Computed values

With HSE06 ΔSCF on r2SCAN+rVV10 geometries, we obtain for a surface O atom (bonded to H and 2 Zn; accepting an H bond from O; 0.2 Å above the adsorbate-free surface's top heavy atom; one of 2 alike) beside intact adsorbed SiMe2(NMe2)2 on hydroxylated wurtzite ZnO(0001), with 5.6 bridging OH per nm² (coverage 0.92 per nm²) (remark: its lab check passed, but had no case like this; the slab has an unscreened polarization field; the slab's own field lowers the top's lines by roughly 0.2 eV against the substrate's; a bond of the surface opens) an O 1s binding energy (referenced to the vacuum level of the adsorbate-free surface, calibrated to one measured line) of 534.25 eV and a ΔE$_{B}$(O 1s) relative to the substrate line of 1.13 eV.
With HSE06 ΔSCF on r2SCAN+rVV10 geometries, we obtain for an O atom (bonded to C, and to Ti of the surface; one of 2 alike) of intact adsorbed W(CO)6 on bare (101) surface of anatase TiO$_{2}$ (coverage = 0.86/nm2) (remark: its lab check passed, but had no case like this) an O 1s binding energy (referenced to the vacuum level of the adsorbate-free surface, calibrated to one measured line) of 539.44 eV and a ΔE$_{B}$(O 1s) relative to the substrate line of 3.80 eV.
Calculations on a surface O atom (bonded to H and Zr, and to C of the adsorbate; 0.4 Å above the adsorbate-free surface's top heavy atom) beside intact adsorbed benzaldehyde on (-111)-oriented monoclinic ZrO$_{2}$ after surface hydroxylation (4.5 × 10¹⁴ OH/cm² in bridging sites) (coverage = 0.75/nm2) with HSE06 ΔSCF on r2SCAN+rVV10 geometries (remark: its lab check passed, but had no case like this; a bond of the surface opens) yield an O 1s binding energy (referenced to the vacuum level of the adsorbate-free surface, calibrated to one measured line) of 537.73 eV and a ΔE$_{B}$(O 1s) relative to the substrate line of 3.10 eV.
With PBEsol ΔSCF on r2SCAN+rVV10 geometries, we obtain for a surface O atom (bonded to H and Si, and to Ga of the adsorbate; donating an H bond to O; 0.1 Å below the adsorbate-free surface's top heavy atom) beside intact adsorbed GaBr3 on α-cristobalite SiO$_{2}$(101) with 4.9 Q³ silanols/nm² (coverage = 0.61/nm2) (remark: its lab check passed, but had no case like this) an O 1s binding energy (referenced to the vacuum level of the adsorbate-free surface, calibrated to one measured line) of 539.38 eV and a ΔE$_{B}$(O 1s) relative to the substrate line of 1.43 eV.
With r2SCAN ΔSCF on r2SCAN+rVV10 geometries, we obtain for a surface O atom (bonded to H and Hf, and to Ru of the adsorbate; accepting an H bond from O; level with the adsorbate-free surface's top heavy atom) beside intact adsorbed RuO4 on hydroxylated m-HfO$_{2}$(-111) with 2.3 terminal OH, 2.3 bridging OH and 2.3 H$_{2}$O per nm² (coverage = 0.76/nm2) (remark: its lab check passed, but had no case like this; a bond of the surface opens) an O 1s binding energy (referenced to the vacuum level of the adsorbate-free surface, calibrated to one measured line) of 536.45 eV, a ΔE$_{B}$(O 1s) relative to the substrate line of 1.71 eV, an initial-state component of the O 1s binding energy shift with respect to the substrate line of 0.90 eV and a final-state contribution to the O 1s core-level shift relative to the substrate peak of 0.81 eV.
Calculations on an O atom (bonded to H and C) of intact adsorbed hexafluoroacetylacetone (enol) on bare GaAs (110) substrate (coverage = 0.74/nm2) with HSE06 ΔSCF on r2SCAN+rVV10 geometries (remark: its lab check passed, but had no case like this) yield an O 1s binding energy (referenced to the vacuum level of the adsorbate-free surface, calibrated to one measured line) of 537.34 eV.
With RPBE ΔSCF on r2SCAN+rVV10 geometries, we obtain for a surface O atom (bonded to 3 Ti, and to Al of the adsorbate; level with the adsorbate-free surface's top heavy atom; one of 2 alike) beside the adsorbed product of the step O-H* + AlMe3 → O-AlMe2* + CH4 on TiN(111) covered by 2/3 ML O + 1/3 ML OH, both on the N sites that continue the bulk lattice (coverage = 1.08/nm2) (remark: its lab check passed, but had no case like this; an idealized termination; the product may have lower forms) a binding energy of the O 1s photoemission line (zero at the Fermi level, calibrated using one measured line) of 530.73 eV.
Calculations on an O atom (bonded to 2 Si of the surface) of reacted N2O (split into N2 (with no bond to the surface) and O (on Si)) on NH$_{2}$/H-terminated Si(100)-(2×1) (one of each per dimer, all NH$_{2}$ on the same side of the dimer row) (coverage = 0.85/nm2) with r2SCAN ΔSCF on r2SCAN+rVV10 geometries (remark: other products may be lower) yield an O 1s binding energy (referenced to the vacuum level of the adsorbate-free surface, calibrated to one measured line) of 535.39 eV.
With PBEsol ΔSCF on r2SCAN+rVV10 geometries, we obtain for an O atom (bonded to C and Ti, and to Rh of the surface; one of 3 alike) of intact adsorbed Ti(OMe)4 on clean Rh(111) (coverage = 1.01/nm2) (remark: its lab check passed, but had no case like this) a binding energy of the O 1s photoemission line (zero at the Fermi level, calibrated using one measured line) of 530.93 eV.
With PBEsol ΔSCF on r2SCAN+rVV10 geometries, we obtain for a surface O atom (bonded to H and Al, and to Hf of the adsorbate; level with the adsorbate-free surface's top heavy atom; one of 2 alike) beside intact adsorbed HfCl4 on hydroxylated α-Al$_{2}$O$_{3}$(0001) surface with 5.1 terminal and 5.1 bridging OH groups per nm² (coverage = 0.73/nm2) (remark: its lab check passed, but had no case like this; a bond of the surface opens) an O 1s binding energy (referenced to the vacuum level of the adsorbate-free surface, calibrated to one measured line) of 538.35 eV and a ΔE$_{B}$(O 1s) relative to the substrate line of 1.84 eV.
With PBEsol ΔSCF on r2SCAN+rVV10 geometries, we obtain for an O atom (bonded to C, and to 3 Ta of the surface) of intact adsorbed acetylacetone (enol) on clean Ta(110) (coverage = 0.81/nm2) (remark: its lab check passed, but had no case like this) a binding energy of the O 1s photoemission line (zero at the Fermi level, calibrated using one measured line) of 532.17 eV.
Calculations on an O atom (in OH; bonded to H, and to C of the surface) of reacted H2O (split into OH (on C) and H (on C)) on bare diamond(100), with symmetric dimers (2×1) (coverage = 0.99/nm2) with HSE06 ΔSCF on r2SCAN+rVV10 geometries (remark: other products may be lower) yield an O 1s binding energy (referenced to the vacuum level of the adsorbate-free surface, calibrated to one measured line) of 538.11 eV.
With PBEsol ΔSCF on r2SCAN+rVV10 geometries, we obtain for an O atom (bonded to 3 Ir of the surface) of the adsorbed product of the step OH* → O* + H* (earlier: OH is adsorbed alone) on bare Ir(111) (coverage 0.98 per nm²) (remark: the product may have lower forms) a binding energy of the O 1s photoemission line (zero at the Fermi level, calibrated using one measured line) of 530.49 eV.
With HSE06 ΔSCF on r2SCAN+rVV10 geometries, we obtain for an O atom (in C4H11O3Si; bonded to C and Si; accepting an H bond from O) of the adsorbed product of the step O-Si(OEt)3* + H2O → O-Si(OH)(OEt)2* + EtOH (earlier: Si(OEt)4 binds at O-H and loses OEt as EtOH) on amorphous InGaZnO$_{4}$ with a surface OH density of 6.9 nm⁻² (coverage = 0.86/nm2) (remark: its lab check passed, but had no case like this; one small patch, and a learned potential made the glass; the surface is metastable, as it has a lower form; the product may have lower forms) an O 1s binding energy (referenced to the vacuum level of the adsorbate-free surface, calibrated to one measured line) of 536.75 eV and a ΔE$_{B}$(O 1s) relative to the substrate line of 2.21 eV.
With r2SCAN ΔSCF on r2SCAN+rVV10 geometries, we obtain for an O atom (bonded to H and C) of intact adsorbed acetic acid on pristine β-Si$_{3}$N$_{4}$(10-10) (coverage = 0.76/nm2) (remark: its lab check passed, but had no case like this; at best metastable, as a reacted form is lower; a bond of the surface opens) an O 1s binding energy (referenced to the vacuum level of the adsorbate-free surface, calibrated to one measured line) of 538.06 eV.
With r2SCAN ΔSCF on r2SCAN+rVV10 geometries, we obtain for a surface O atom (bonded to 2 H and 2 La; donating an H bond to O; 0.1 Å above the adsorbate-free surface's top heavy atom) beside reacted SiMe3Cl (split into C3H9Si (on O) and Cl (on La)) on hydroxylated (0001) slab of hexagonal La$_{2}$O$_{3}$ (OH coverage: 10.0 nm⁻²) (coverage = 0.83/nm2) (remark: its lab check passed, but had no case like this; one of several forms of this termination; the surface is metastable, as it has a lower form; other products may be lower; a little less sure, as it converged slowly) an O 1s binding energy (referenced to the vacuum level of the adsorbate-free surface, calibrated to one measured line) of 536.84 eV.
Calculations on an O atom (bonded to C, and to Al of the surface) of intact adsorbed HCOOH on clean Al(111) (coverage = 0.91/nm2) with RPBE ΔSCF on r2SCAN+rVV10 geometries (remark: its lab check passed, but had no case like this) yield a binding energy of the O 1s photoemission line (zero at the Fermi level, calibrated using one measured line) of 531.09 eV.
Calculations on a surface O atom (bonded to In, and to Si of the adsorbate; 0.6 Å above the adsorbate-free surface's top heavy atom) beside the adsorbed product of the step O-H* + SiH2(NEt2)2 → O-SiH2(NEt2)* + HNEt2 on surface-hydroxylated bixbyite-structured In$_{2}$O$_{3}$(111) bearing 3.4 bridge-bonded OH per nm² (coverage = 0.56/nm2) with PBEsol ΔSCF on r2SCAN+rVV10 geometries (remark: its lab check passed, but had no case like this; the product may have lower forms) yield an O 1s binding energy (referenced to the vacuum level of the adsorbate-free surface, calibrated to one measured line) of 534.68 eV and a ΔE$_{B}$(O 1s) relative to the substrate line of 0.62 eV.
Calculations on an O atom (in C5H7O2; bonded to C, and to 2 Y of the surface) of reacted acetylacetone (enol) (split into C5H7O2 (on Y) and H (on O)) on (111)-oriented bixbyite Y$_{2}$O$_{3}$ with a bare surface (coverage = 0.52/nm2) with HSE06 ΔSCF on r2SCAN+rVV10 geometries (remark: its lab check passed, but had no case like this; other products may be lower) yield an O 1s binding energy (referenced to the vacuum level of the adsorbate-free surface, calibrated to one measured line) of 536.54 eV and a ΔE$_{B}$(O 1s) relative to the substrate line of 2.79 eV.
Calculations on a surface O atom (bonded to 3 W, and to Hf of the adsorbate; 0.1 Å above the adsorbate-free surface's top heavy atom; one of 2 alike) beside reacted HfCl4 (split into Cl3Hf (on O and W) and Cl (on W)) on W(110) slab with a p(2×1) array of O adatoms in threefold-coordinated hollows (½ monolayer) (coverage = 0.88/nm2) with PBEsol ΔSCF on r2SCAN+rVV10 geometries (remark: its lab check passed, but had no case like this; other products may be lower) yield a binding energy of the O 1s photoemission line (zero at the Fermi level, calibrated using one measured line) of 531.39 eV.
With r2SCAN ΔSCF on r2SCAN+rVV10 geometries, we obtain for a surface O atom (bonded to Ru, and to Si of the adsorbate; 0.7 Å above the adsorbate-free surface's top heavy atom) beside intact adsorbed SiH2(NMe2)2 on Ru(0001) with one hcp-bound O atom per four top-layer Ru atoms (2×2 periodicity) (coverage = 0.99/nm2) (remark: its lab check passed, but had no case like this; at best metastable, as a reacted form is lower; a bond of the surface opens) a binding energy of the O 1s photoemission line (zero at the Fermi level, calibrated using one measured line) of 529.24 eV.
Calculations on an O atom (bonded to 3 Ta of the surface; one of 2 alike) of reacted MoO2Cl2 (split into ClMo (on Ta), 2 × O (on Ta) and Cl (on Ta)) on bare θ-TaN(0001), ending in Ta (coverage = 1.12/nm2) with PBEsol ΔSCF on r2SCAN+rVV10 geometries (remark: its lab check passed, but had no case like this; the surface is metastable, as it has a lower form; other products may be lower) yield a binding energy of the O 1s photoemission line (zero at the Fermi level, calibrated using one measured line) of 530.68 eV.
Calculations on an O atom (bonded to 2 Hf at 1.89 to 2.12 Å and 1 Ta at 2.22 Å; 3.1 Å from the defect's centre; 2.0 Å into the monoclinic HfO2(001) from the electrode's outer plane) at Cl on O's site (2.2 Å into the monoclinic HfO2(001) from the electrode's outer plane) in a stack of monoclinic HfO$_{2}$(001) sandwiched between TaN(001) electrodes with LAK ΔSCF on r2SCAN geometries (remark: atoms' shifts narrowly missed their lab check; one small model of the interface; the stack has a lower, rebuilt form; the oxide's binding energies are probably too high) yield an O 1s CEBE (zero at E$_{F}$, scale calibrated to one measured line) of 531.75 eV.
Calculations on a surface O atom (bonded to H and Ga, and to Al of the adsorbate; donating an H bond to O; level with the adsorbate-free surface's top heavy atom; one of 2 alike) beside the adsorbed product of the step O-H* + AlMe3 → O-AlMe2* + CH4 on GaN(0001), with OH on three in four of the top Ga atoms and H2O on the rest (coverage 0.95 per nm²) with r2SCAN ΔSCF on r2SCAN+rVV10 geometries (remark: its lab check passed, but had no case like this; the slab has an unscreened polarization field; the surface is metastable, as it has a lower form; the slab's own field lowers the top's lines by roughly 0.2 eV against the substrate's; the product may have lower forms) yield an O 1s binding energy (referenced to the vacuum level of the adsorbate-free surface, calibrated to one measured line) of 536.99 eV.
With r2SCAN ΔSCF on r2SCAN+rVV10 geometries, we obtain for an O atom (in C4H10AlO; bonded to C and Al, and to Ge of the surface) of the adsorbed product of the step AlMe2(OiPr) → AlMe(OiPr)* + Me* on bare Ge(100), with buckled dimers (p(2×2)) (coverage 0.78 per nm²) (remark: its lab check passed, but had no case like this; the product may have lower forms) an O 1s binding energy (referenced to the vacuum level of the adsorbate-free surface, calibrated to one measured line) of 537.15 eV.